Calculated properties

At the harmonic transition-state theory on RPBE//rev-vdW-DF2 level, the elementary step SiH4* → SiH3* + H* on Cl-covered Mo(110) with 8.9 preadsorbed Cl atoms per nm² (1.12 nm² surface supercell) (remark: the layer rearranges into a higher form than its reference, and a lower one may exist; the barrier may be far too high, as the top wasn't joined to the reactant; getting through the layer probably has a higher barrier; no saddle, as the path falls straight to the products) shows a log₁₀(k_−1/s⁻¹), reverse step, per site with θ = 1 for each reacting adsorbate, T = 300 °C of 11.9 and a log10 of the reactive uptake coefficient at 300 °C, excluding site blocking by the layer of -15.5. At the harmonic transition-state theory on rev-vdW-DF2 level, the elementary step SiI3N(CH3)2(ad) → N(CH3)2(ad) + SiI3(ad) on TiSi(210) terminated by Si atoms (axis order b < c < a) (remark: this method missed its lab check on barriers; an adsorbate has partly split; only an estimate, as no saddle converged; further bonds break past the saddle) shows a log₁₀(k_−1/s⁻¹), reverse step, per site with θ = 1 for each reacting adsorbate, T = 300 °C of -3.1. At the harmonic transition-state theory on RPBE//rev-vdW-DF2 level, the reaction Ru(Me-amd)2(CO)* → Ru(Me-amd)(CO)* + Me-amd* on Ru(10-11) (Me-amd: N,N'-dimethylacetamidinate) (remark: close to its periodic image, so may depend on the cell's size) shows a log₁₀(k_−1/s⁻¹), reverse step, per site with θ = 1 for each reacting adsorbate, T = 300 °C of 7.3. According to harmonic transition-state theory on RPBE//rev-vdW-DF2, the bond scission of adsorbed Ir(CH2CHCH2)3 that gives Ir(CH2CHCH2)2(CH2CHCH)* and H* on iridium (111) (remark: the barrier may be too low, as DFT didn't follow the whole path; no saddle, as the path falls straight to the products) has a log₁₀(k_−1/s⁻¹), reverse step, per site with θ = 1 for each reacting adsorbate, T = 300 °C of -8.0 and a log₁₀ of the surface reaction probability per collision from the gas phase at 300 °C of -15.0. At the harmonic transition-state theory on rev-vdW-DF2 level, the reaction SiCl2I2* → SiCl2I* + I* on Si-terminated C49-TiSi2(021) (axes a < c < b) (remark: this method missed its lab check on barriers; the surface itself rearranges; a bond is so stretched that an adsorbate may be little more than its pieces) shows a log₁₀(k_−1/s⁻¹), reverse step, per site with θ = 1 for each reacting adsorbate, T = 300 °C of 0.1. At the harmonic transition-state theory on RPBE//rev-vdW-DF2 level, the reaction Mo(C6H6)(NH3)* → Mo(NH3)* + C6H6* on Mo/N-terminated β-Mo2N(001) shows a log₁₀(k_−1/s⁻¹), reverse step, per site with θ = 1 for each reacting adsorbate, T = 300 °C of 2.3. According to harmonic transition-state theory on r2SCAN+rVV10//rev-vdW-DF2, SiH2OC(CH3)(CHC(CH3)(O))* → acac* + SiH2* on Rh(111) (acac: acetylacetonate) (remark: the same calculation in rev-vdW-DF2 missed its lab check on barriers; a bond is so stretched that an adsorbate may be little more than its pieces; only an estimate, as no saddle converged; the slab's lower magnetic state isn't used; a reactant or product has no intact minimum) has a log₁₀(k_−1/s⁻¹), reverse step, per site with θ = 1 for each reacting adsorbate, T = 300 °C of 5.7. According to harmonic transition-state theory on rev-vdW-DF2, the reaction CH4* → CH3* + H* on Al-terminated RuAl(100) precovered with 5.6 CH3 per nm² (1.07 nm² surface supercell) (remark: this method missed its lab check on clean surfaces' barriers; the layer rearranges into a higher form than its reference, and a lower one may exist) has a log₁₀(k_−1/s⁻¹), reverse step, per site with θ = 1 for each reacting adsorbate, T = 300 °C of 3.5. According to harmonic transition-state theory on RPBE//rev-vdW-DF2, the reaction HI* → H* + I* on Al/Ni-terminated NiAl(110) precovered with 4.3 I per nm² (0.94 nm² surface supercell) has a log₁₀(k_−1/s⁻¹), reverse step, per site with θ = 1 for each reacting adsorbate, T = 300 °C of 5.7. At the harmonic transition-state theory on optB88-vdW//rev-vdW-DF2 level, the elementary step CH2N* + * → HCN* + H* on tetragonal WSi2(112) with Si termination (remark: the same calculation in rev-vdW-DF2 missed its lab check on barriers; the surface itself rearranges; the barrier may be too low, as DFT didn't follow the whole path) shows a log₁₀(k_−1/s⁻¹), reverse step, per site with θ = 1 for each reacting adsorbate, T = 300 °C of 3.6. At the harmonic transition-state theory on rev-vdW-DF2 level, the reaction Ti(CH3CH(CH3)O)(CH3C(CH3)O)* → Ti(CH3CH(CH3)O)* + CH3C(CH3)O* on Al-terminated Al3Ti(110) (remark: this method missed its lab check on barriers; the saddle has no imaginary mode on a rigid slab) shows a log₁₀(k_−1/s⁻¹), reverse step, per site with θ = 1 for each reacting adsorbate, T = 300 °C of 9.6. According to harmonic transition-state theory on r2SCAN+rVV10//rev-vdW-DF2, the bond scission of adsorbed AlH2 that gives AlH* and H* on platinum (111) (remark: the same calculation in rev-vdW-DF2 missed its lab check on barriers) has a log₁₀(k_−1/s⁻¹), reverse step, per site with θ = 1 for each reacting adsorbate, T = 300 °C of 8.5. According to harmonic transition-state theory on RPBE//rev-vdW-DF2, the reaction Ti(NH3)Cl4* → Ti(NH3)Cl3* + Cl* on N/Ti-terminated TiN(100) (remark: a lower minimum than the products' lies just after the saddle) has a log₁₀(k_−1/s⁻¹), reverse step, per site with θ = 1 for each reacting adsorbate, T = 300 °C of 10.3. According to harmonic transition-state theory on RPBE//rev-vdW-DF2, the decomposition of adsorbed SiH2OH to adsorbed SiHOH and adsorbed H on the silicon-terminated (10-11) face of hexagonal MoSi2 (remark: no saddle was found on the path) has a log₁₀(k_−1/s⁻¹), reverse step, per site with θ = 1 for each reacting adsorbate, T = 300 °C of 8.8. At the harmonic transition-state theory on r2SCAN+rVV10//rev-vdW-DF2 level, the reaction Cu(cod)* → Cu* + cod* on Al-terminated θ-CuAl2(001) (cod: 1,5-cyclooctadiene) (remark: the same calculation in rev-vdW-DF2 missed its lab check on barriers; the surface itself rearranges; the saddle has no imaginary mode on a rigid slab) shows a log₁₀(k_−1/s⁻¹), reverse step, per site with θ = 1 for each reacting adsorbate, T = 300 °C of 6.9. According to harmonic transition-state theory on RPBE//rev-vdW-DF2, loss of one H atom from adsorbed CH2 to the surface, forming CH* and H*, on Si-terminated TaSi2(10-12) has a log₁₀(k_−1/s⁻¹), reverse step, per site with θ = 1 for each reacting adsorbate, T = 300 °C of 7.3. At the harmonic transition-state theory on rev-vdW-DF2 level, the reaction of adsorbed Al(C2H5)2 with adsorbed TiCl4 to give adsorbed Al(C2H5)2Cl and adsorbed TiCl3 on Al-terminated γ-TiAl(110) (remark: this method missed its lab check on barriers; the program warned about an electronic state; a reactant or product has no intact minimum) shows a log₁₀(k_−1/s⁻¹), reverse step, per site with θ = 1 for each reacting adsorbate, T = 300 °C of 10.2. According to harmonic transition-state theory on r2SCAN+rVV10//rev-vdW-DF2, AlI3(a) → AlI2(a) + I(a) on RhAl(110)-Al/Rh (remark: the same calculation in rev-vdW-DF2 missed its lab check on barriers; a pose with a barely broken bond is lower; it probably has a faster way to split; no saddle, as the path falls straight to the products) has a log₁₀(k_−1/s⁻¹), reverse step, per site with θ = 1 for each reacting adsorbate, T = 300 °C of 10.2. At the harmonic transition-state theory on rev-vdW-DF2 level, loss of one Cl atom from adsorbed AlBrCl to the surface, forming AlBr* and Cl*, on Al-terminated Al3Ta(110) (remark: this method missed its lab check on barriers; the surface itself rearranges) shows a log₁₀(k_−1/s⁻¹), reverse step, per site with θ = 1 for each reacting adsorbate, T = 300 °C of 12.5. At the harmonic transition-state theory on RPBE//rev-vdW-DF2 level, the decomposition of adsorbed SiH2I2 to adsorbed SiHI2 and adsorbed H on silicon-terminated CoSi2(111) with 16.1 preadsorbed silicon atoms per square nanometer (1.12 nm² surface supercell) shows a log₁₀(k_−1/s⁻¹), reverse step, per site with θ = 1 for each reacting adsorbate, T = 300 °C of 2.0 and a log₁₀ of the surface reaction probability per collision from the gas phase at 300 °C of -10.9. According to harmonic transition-state theory on RPBE//rev-vdW-DF2, the decomposition of surface-bound Si2Cl6 to 2 surface-bound SiCl3 fragments on nickel/silicon-terminated NiSi(111) (remark: only an estimate, as no saddle converged) has a log₁₀(k_−1/s⁻¹), reverse step, per site with θ = 1 for each reacting adsorbate, T = 300 °C of -10.4 and a log₁₀ of the surface reaction probability per collision from the gas phase at 300 °C of -18.5. At the harmonic transition-state theory on optB88-vdW//rev-vdW-DF2 level, the reaction SiClI* → SiI* + Cl* on Si-terminated NbSi2(10-12) (remark: the same calculation in rev-vdW-DF2 missed its lab check on barriers; a pose with a barely broken bond is lower) shows a log₁₀(k_−1/s⁻¹), reverse step, per site with θ = 1 for each reacting adsorbate, T = 300 °C of 2.9. According to harmonic transition-state theory on RPBE//rev-vdW-DF2, the reaction NiCl2* + Si* → NiCl* + SiCl* on Si-terminated NiSi2(111) (remark: the path may rise further; the barrier may be too low, as DFT didn't follow the whole path; only an estimate, as no saddle converged) has a log₁₀(k_−1/s⁻¹), reverse step, per site with θ = 1 for each reacting adsorbate, T = 300 °C of 7.2. According to harmonic transition-state theory on RPBE//rev-vdW-DF2, the reaction Co(tmeda)* → Co(CH3N(CH2)CH2CH2N(CH3)CH3)* + H* on Al/Co-terminated CoAl(110) (tmeda: tetramethylethylenediamine) (remark: the program warned about an electronic state) has a log₁₀(k_−1/s⁻¹), reverse step, per site with θ = 1 for each reacting adsorbate, T = 300 °C of 6.1.